{"compound": "trigonal Zn2Ag2Ba3P4", "space_group": "P-3m1", "method": "r2SCAN+rVV10", "interband ε_2 at 0.5 eV": 0.20, "interband ε_2 at 0.75 eV": 0.13, "interband ε_2 at 1 eV": 0.20, "interband ε_2 at 1.25 eV": 0.72, "interband ε_2 at 1.5 eV": 1.5, "interband ε_2 at 2 eV": 7.8}
{"compound": "orthorhombic Au3Pd3Mg2", "space_group": "Pmmm", "method": "r2SCAN meta-GGA", "interband ε_2 at 3 eV": 9.1, "interband ε_2 at 5 eV": 4.8}